Simulation summary

DFT (r2SCAN) gives a niobium atom occupying a vanadium lattice site (Nb_{V}) in SrVO3 in P2_1/m (1 out of 6) a unit cell dimension a of 5.874 Å, a b-axis length of 4.020 Å, a cell parameter along the c axis of 6.979 Å, an average distance from the dopant site to its 5 nearest neighbors of 1.928 Å and a relative change in volume per atom of 2.212 %.

vdW-DF2 gives a hafnium atom occupying a calcium lattice site (HfCa) in CaY3 in P6_3/mmc (1 out of 6) an average DOS within approximately ±0.4 eV of the Fermi level of 1.735 states/eV per atom.

DFT (r2SCAN) predicts that a lutetium atom occupying an erbium lattice site (LuEr) in ErCuSi in P6_3/mmc (1 out of 8) (remark: doubtful: it includes the strain energy of another functional's geometry) has a substitution energy of 0.11 eV.

Experimentally, SrHfO3 (cubic perovskite, Pm-3m) has a band gap of 6.1 eV. WC predicts that tetragonal SrHfO3 in I4/mcm has a computed energy band gap of 4.08 eV.

HISS predicts that a phosphorus atom occupying a sulfur lattice site (PS) (3-fold site) in Bi3S4 in R-3m (1 out of 16) has an average DOS within approximately ±0.4 eV of the Fermi level of 0.262 states/eV per atom.

r2SCAN+D3(BJ) predicts that a molybdenum atom occupying a vanadium lattice site (Mo_{V}) in 1T-vanadium disulfide (1 out of 9) has an average DOS within approximately ±0.4 eV of the Fermi level of 0.464 states/eV per atom, a spin polarization near the Fermi level of 41.73 %, a M_tot per cell of 4.069 Bohr magnetons and a largest on-site spin moment of 0.688 Bohr magnetons.

DFT (r2SCAN) gives a neutral palladium monovacancy (VPd) in Sc2PdAu in P4/mmm (32-site supercell) an average DOS within approximately ±0.4 eV of the Fermi level of 0.717 states/eV per atom.

r2SCAN+rVV10 gives a neutral Sr vacancy in Sr3PtGa3Ge2 in P31m (27-atom cell) an average DOS within approximately ±0.4 eV of the Fermi level of 0.363 states/eV per atom.

HISS gives the (11-20) surface of SrZnOTe in P63mc (10.4 Å film) a computed energy band gap of 3.48 eV.

DFT (LDA) gives an oxygen atom occupying a chlorine lattice site (OCl) (site 1 of 2) in Bi2STeCl2 in P3m1 (1 out of 8) (remark: doubtful: the moment doesn't fit the electron count, so bands are partly filled on this k-mesh) a M_tot per cell of 0.557 Bohr magnetons and a largest on-site spin moment of 0.172 Bohr magnetons.

hybrid DFT (HSE06) predicts that TaMnPt2(1 0 0) in I4/mmm (5.8 Å slab) has an average DOS within approximately ±0.2 eV of the Fermi level of 0.415 states/eV per atom, a spin polarization near the Fermi level of -0.29 % and a largest on-site spin moment of 4.527 Bohr magnetons.

DFT (r2SCAN) gives a silver atom occupying an iron lattice site (AgFe) in K2FeGeTe4 in I-42m (1 out of 4) a unit cell dimension a of 8.614 Å, a cell parameter along the c axis of 7.077 Å, an average distance from the dopant site to its 4 nearest neighbors of 2.888 Å and a relative change in volume per atom of -0.215 %.

DFT (r2SCAN) predicts that a neutral Sc interstitial in BaSc2Se4O12 in P-1 (38-atom cell) has a maximum atomic displacement in the host lattice of 1.075 Å.

DFT-PBEsol gives Nb5Ir7 in Pmm2 an average DOS within approximately ±0.4 eV of the Fermi level of 0.803 states/eV per atom.

DFT (r2SCAN) gives an iron atom occupying a ruthenium lattice site (FeRu) in BaLaNiRuO6 in I-4 (1 out of 4) a unit cell dimension a of 5.555 Å, a cell parameter along the c axis of 7.971 Å, an average distance from the dopant site to its 6 nearest neighbors of 1.895 Å and a relative change in volume per atom of -1.561 %.

HSE12 gives Ti6WO12(10-11) in R-3 (11.3 Å slab) an E_vac − E_VBM of 4.38 eV.

DFT-PBEsol predicts that a tin atom occupying a selenium lattice site (SnSe) in chalcopyrite copper aluminum diselenide in I-42d (1 out of 16) has a substitution energy of 2.86 eV.

hybrid DFT (HSE06) gives Cs2OsO2Cl4(1 0 0) in I4/mmm (3.6 Å slab) a computed energy band gap of 3.52 eV.

DFT (r2SCAN) predicts that Bi substituting for P in Cu3PS4 in Pmn21 (1 in 4) has a unit cell dimension a of 7.343 Å, a b-axis length of 6.382 Å, a cell parameter along the c axis of 6.113 Å, an average distance from the dopant site to its 4 nearest neighbors of 2.530 Å and a relative change in volume per atom of 4.461 %.

hybrid DFT (HSE06) predicts that the neutral tungsten self-interstitial (W_{i}) in TaWMoP3 in R3 (24-atom supercell, referenced to the pure elements) (remark: doubtful: it includes the strain energy of another functional's geometry) has a defect formation enthalpy ΔHf of 7.98 eV.

hybrid DFT (HSE06) gives a neutral zinc antisite on the zirconium site (ZnZr) in ZrAgZn2 in P4/mmm (32-atom supercell, referenced to the pure elements) (remark: doubtful: it includes the strain energy of another functional's geometry) a defect formation enthalpy ΔHf of 0.52 eV.

SevenNet-l3i5 (machine-learned potential) gives Mn10FeOs in P1 a formation energy per atom of -0.03 eV/atom.

r2SCAN+D3(BJ) gives a platinum atom occupying a vanadium lattice site (Pt_{V}) in vanadium monoselenide (VSe) in Cmcm (1 out of 16) (remark: doubtful: it includes the strain energy of another functional's geometry) a substitution energy of 2.90 eV.

PBEsol+DMFT predicts that Cr2WS2Se4 in Cm has a largest screened d-shell local moment in the paramagnetic phase of 0.140 Bohr magnetons and a max. d-shell μ_inst of 2.088 Bohr magnetons.

r2SCAN+rVV10 gives BaCoSe2O8 in R-3 a computed widest gap in the density of states around EF of 1.816 eV and a computed E_LUMO − E_HOMO of 1.816 eV.

rVV10 gives Ga substituting for Cd in cinnabar-type CdTe in P3121 (1 in 12) a computed E_LUMO − E_HOMO of 0.000 eV.

DFT (LDA) predicts that a sheet of stibnite Sb2S3 in Pnma (1 layer) has an E_vac − E_VBM of 5.48 eV.

hybrid DFT (HSE06) gives MoPt5(10-10) in P-62m (8.3 Å slab) a computed energy band gap of 0.00 eV.

v2-sregTM gives TlSe-type In0.5Ga0.5Se in I4/mcm an average DOS within approximately ±0.2 eV of the Fermi level of 0.093 states/eV per atom.

MACE-MPA-0 (machine-learned potential) gives CuInO3(11-20) in R3m (8.5 Å slab) (remark: doubtful: the cells may differ in a second way, such as a distortion that only some of them made, so their differences needn't come from the stated change) a surface formation energy of 0.71 J/m2.

vdW-DF-cx gives a neutral Sn interstitial in ZnSn2 in Fm-3m (24-atom cell) (remark: doubtful) an average DOS within approximately ±0.4 eV of the Fermi level of 0.456 states/eV per atom.

MS-B86bl gives Zr4N in Cmce a computed energy band gap of 0.00 eV.